DFT results

crystal & system & method & remark & initial-state Ga 1s core-level binding energy shift relative to the Ga average in the defect-free film [eV] & defect-induced initial-state shift in the Ga 1s binding energy of the same atom [eV] \\
\hline
amorphous 1:3:6 indium-gallium-zinc oxide & Ga atom (bonded to 4 O; 2.48 Å from the defect) at interstitial H (charge -1; as a hydroxyl; nearest metals Zn at 2.5 Å, Ga at 2.5 Å, Zn at 2.5 Å, Ga at 2.7 Å and Zn at 3.0 Å) & r2SCAN & not checked against measurements; a learned potential made the glass; metals trap two of the electrons, and in HSE06 such forms are almost never as stable as charge +1; includes a lasting rearrangement of the glass; without the cell's charged background, about 0.2 eV higher per unit of positive charge; with the core hole its sign may differ & -0.29 & 0.18 \\
amorphous GaZnO_x (Ga/Zn = 2/1) & Ga atom (bonded to 4 O; 3.32 Å from the defect) at an O vacancy holding two H (charge 0; as two H on metals; the missing O was bonded to 2 Ga and 1 Zn; nearest metals Ga at 2.0 Å, Zn at 2.0 Å, Ga at 2.3 Å, Ga at 3.2 Å and Ga at 3.2 Å) & r2SCAN & not checked against measurements; a learned potential made the glass; with the core hole its sign may differ & -0.08 & -0.02 \\
amorphous In-Ga-Zn oxide (In:Ga:Zn = 1:4:1) & Ga atom (bonded to 4 O; 3.45 Å from the defect) at interstitial H (charge -1; as a hydroxyl; nearest metals Ga at 2.4 Å, Ga at 2.5 Å, In at 2.5 Å, Ga at 3.3 Å and Ga at 3.5 Å) & r2SCAN & not checked against measurements; a learned potential made the glass; the structure isn't a minimum in HSE06; metals trap two of the electrons, and in HSE06 such forms are almost never as stable as charge +1; includes a lasting rearrangement of the glass; without the cell's charged background, about 0.2 eV higher per unit of positive charge; with the core hole its sign may differ & -0.05 & -0.06 \\
amorphous GaZnO_x (Ga/Zn = 5/1) & Ga atom (bonded to 5 O; 3.92 Å from the defect) at an O vacancy (charge +2; the missing O was bonded to 2 Ga and 1 Zn; nearest metals Ga at 2.1 Å, Ga at 2.5 Å, Zn at 2.6 Å, Ga at 2.9 Å and Ga at 3.3 Å) & r2SCAN & not checked against measurements; a learned potential made the glass; includes a lasting rearrangement of the glass; without the cell's charged background, about 0.2 eV higher per unit of positive charge; with the core hole its sign may differ & 0.07 & -0.09 \\